DFT results

[RPBE//rev-vdW-DF2] CH2OH adsorbed on Ru(0001) precovered with 1.3 hfac per nm², 1.59 nm² cell, hfac: hexafluoroacetylacetonate (remark: the same calculation in rev-vdW-DF2 missed its lab check on clean surfaces; the clean surface's cell may differ in width): weakening of adsorption relative to the clean surface (positive if weaker) = -0.22 eV
[optB88-vdW//rev-vdW-DF2] Ni(CH2CHCH2)Cp adsorbed on Al/Ni-terminated NiAl(110) precovered with 3.0 (Cp) per nm², 1.64 nm² cell (remark: the same calculation in rev-vdW-DF2 missed its lab check on clean surfaces; the clean surface's cell may differ in width): weakening of adsorption relative to the clean surface (positive if weaker) = -0.02 eV
[optB88-vdW//rev-vdW-DF2] SiH4 at Si-terminated MoSi2(112) (tetragonal polymorph) precovered by 2.4 (CH3)3CN per nm², 1.65 nm² cell (remark: the same calculation in rev-vdW-DF2 missed its lab check on clean surfaces; the clean surface's cell may differ in width): weakening of adsorption relative to the clean surface (positive if weaker) = -0.08 eV
[RPBE//rev-vdW-DF2] MoI4 adsorbed on Si-terminated Mo3Si(110) precovered with 17.7 Si per nm², 1.35 nm² cell (remark: the same calculation in rev-vdW-DF2 missed its lab check on clean surfaces; the surface itself rearranges; it may split as it lands; the search may have missed a lower arrangement of the layer): weakening of adsorption relative to the clean surface (positive if weaker) = 0.69 eV
[RPBE//rev-vdW-DF2] CH3OH adsorbed on the MeCp-precovered Rh(111) surface (1.9 MeCp/nm²), 1.57 nm² cell (remark: the same calculation in rev-vdW-DF2 missed its lab check on clean surfaces; the clean surface's cell may differ in width; it binds differently on the clean surface): weakening of adsorption relative to the clean surface (positive if weaker) = 0.13 eV
[optB88-vdW//rev-vdW-DF2] Al(N(CH3)2)3 adsorbed on Al-terminated θ-CuAl2(001) precovered with 2.2 hfac per nm², 1.83 nm² cell, hfac: hexafluoroacetylacetonate (remark: the same calculation in rev-vdW-DF2 missed its lab check on clean surfaces; the surface itself rearranges; the layer rearranges into a higher form than its reference, and a lower one may exist; the layer has a lower arrangement that the search missed; the search may have missed a lower arrangement of the layer; it binds differently on the clean surface): weakening of adsorption relative to the clean surface (positive if weaker) = 1.07 eV
[RPBE//rev-vdW-DF2] Ni(tmeda)Cl2 adsorbed on Ni/Si-terminated NiSi(111) precovered with 2.6 N(CH3)2 per nm², 1.54 nm² cell, tmeda: tetramethylethylenediamine (remark: the same calculation in rev-vdW-DF2 missed its lab check on clean surfaces; an adsorbed state may be short-lived; it may split as it lands; may be bound too weakly, as this method favours another spin; it binds differently on the clean surface): weakening of adsorption relative to the clean surface (positive if weaker) = 1.40 eV
[RPBE//rev-vdW-DF2] SiHI2 on Si-terminated TaSi2(10-12) with 7.9 Br atoms per nm² preadsorbed, 1.53 nm² cell (remark: the same calculation in rev-vdW-DF2 missed its lab check on clean surfaces; the surface itself rearranges; an adsorbed state may be short-lived; the layer has a lower arrangement that the search missed; may include a further rebuilding of the surface): weakening of adsorption relative to the clean surface (positive if weaker) = 2.21 eV
[RPBE//rev-vdW-DF2] CO adsorbed on Al-terminated RuAl(100) precovered with 11.2 CO per nm², 1.07 nm² cell (remark: the same calculation in rev-vdW-DF2 missed its lab check on clean surfaces; it binds differently on the clean surface): weakening of adsorption relative to the clean surface (positive if weaker) = 0.61 eV
[rev-vdW-DF2] MoCl5 adsorbed on NH-precovered Mo(321) with 10.8 NH per nm², 1.11 nm² cell (remark: this method missed its lab check on clean surfaces; the layer rearranges into a higher form than its reference, and a lower one may exist; an adsorbed state may be short-lived; it may split as it lands): weakening of adsorption relative to the clean surface (positive if weaker) = 3.26 eV
[r²SCAN+rVV10//rev-vdW-DF2] Ni(cyclo[C(CHCH3)CHCHCHCH]) adsorbed on Ni-terminated δ-Ni2Si(100) (axes b < a < c) precovered with 15.3 Si per nm², 1.05 nm² cell (remark: the same calculation in rev-vdW-DF2 missed its lab check on clean surfaces; it binds differently on the clean surface): weakening of adsorption relative to the clean surface (positive if weaker) = 0.86 eV
[optB88-vdW//rev-vdW-DF2] SiH3SiH2 adsorbed on Si-terminated C54-TiSi2(111) precovered with 1.7 C6H6 per nm², 1.82 nm² cell (remark: the same calculation in rev-vdW-DF2 missed its lab check on clean surfaces; the clean surface's cell may differ in width): weakening of adsorption relative to the clean surface (positive if weaker) = -0.12 eV
[optB88-vdW//rev-vdW-DF2] CHOH adsorbed on Ir(211) precovered with 1.6 (MeCp) per nm², 1.82 nm² cell (remark: the same calculation in rev-vdW-DF2 missed its lab check on clean surfaces; the clean surface's cell may differ in width): weakening of adsorption relative to the clean surface (positive if weaker) = -0.03 eV
[r²SCAN+rVV10//rev-vdW-DF2] SiHCl3 on Si-terminated NbSi2(10-12) with 16.3 F atoms per nm² preadsorbed, 1.53 nm² cell (remark: the same calculation in rev-vdW-DF2 missed its lab check on clean surfaces; the surface itself rearranges; an adsorbed state may be short-lived; the layer has a lower arrangement that the search missed; may include a further rebuilding of the surface): weakening of adsorption relative to the clean surface (positive if weaker) = 0.06 eV
[rev-vdW-DF2] Co(tmeda)Cl2 adsorbed on Co/Si-terminated CoSi(100) precovered with 3.8 I per nm², 1.56 nm² cell, tmeda: tetramethylethylenediamine (remark: this method missed its lab check on clean surfaces; the search may have missed a lower arrangement of the layer; it binds differently on the clean surface): weakening of adsorption relative to the clean surface (positive if weaker) = 1.16 eV
[RPBE//rev-vdW-DF2] SiHCl3 adsorbed on Si-terminated CoSi2(111) precovered with 2.7 Me-amd per nm², 1.49 nm² cell, Me-amd: N,N'-dimethylacetamidinate (remark: the same calculation in rev-vdW-DF2 missed its lab check on clean surfaces; the layer has a lower arrangement that the search missed; the clean surface's cell may differ in width): weakening of adsorption relative to the clean surface (positive if weaker) = 0.21 eV
[r²SCAN+rVV10//rev-vdW-DF2] SiHI2 adsorbed on Si-terminated MnP-type RhSi(011) (axes b < a < c) precovered with 8.8 Cl per nm², 1.58 nm² cell (remark: the same calculation in rev-vdW-DF2 missed its lab check on clean surfaces; an adsorbed state may be short-lived): weakening of adsorption relative to the clean surface (positive if weaker) = 0.72 eV
[rev-vdW-DF2] SiHI2 at Si-terminated WSi2(112) (tetragonal polymorph) precovered by 6.4 CH per nm², 1.24 nm² cell (remark: this method missed its lab check on clean surfaces; the surface itself rearranges; the layer rearranges into a higher form than its reference, and a lower one may exist; an adsorbed state may be short-lived): weakening of adsorption relative to the clean surface (positive if weaker) = 0.31 eV
[r²SCAN+rVV10//rev-vdW-DF2] H2O on Al/Rh-terminated RhAl(110) with 6.9 preadsorbed Al(CH3) per nm², 1.01 nm² cell (remark: the same calculation in rev-vdW-DF2 missed its lab check on clean surfaces; it binds differently on the clean surface): weakening of adsorption relative to the clean surface (positive if weaker) = 0.42 eV
[r²SCAN+rVV10//rev-vdW-DF2] Sc(Me-amd)Cp2 adsorbed on Al/Sc-terminated Al3Sc(111) precovered with 6.9 CH3 per nm², 2.03 nm² cell, Me-amd: N,N'-dimethylacetamidinate (remark: the same calculation in rev-vdW-DF2 missed its lab check on clean surfaces; it binds differently on the clean surface): weakening of adsorption relative to the clean surface (positive if weaker) = 0.57 eV
[RPBE//rev-vdW-DF2] SiH3CH3 adsorbed on Ru/Si-terminated CsCl-type RuSi(110) precovered with 8.2 CH3 per nm², 0.97 nm² cell (remark: the same calculation in rev-vdW-DF2 missed its lab check on clean surfaces; the surface itself rearranges; the layer rearranges into a higher form than its reference, and a lower one may exist; it may split as it lands): weakening of adsorption relative to the clean surface (positive if weaker) = 1.82 eV